Computed values

| formula | symmetry | case | theory | work function Φ [eV] |
|---|---|---|---|---|
| Li | - | (110) slab, about 10 Å thick, with Na for the outermost Li | DFT (PBEsol) | 3.11 |
| Ag₃Cd(0001) slab | P6₃/mmc, hexagonal | 4.8 Å film | DFT (PBEsol) | 4.57 |
| TiMoGe₂Si₂(110) slab | F222, orthorhombic | 8.4 Å film | DFT (LDA) | 4.50 |
| Ta₂WS₆ | Cm, monoclinic | freestanding sheet, 2 layers | MS2 | 6.09 |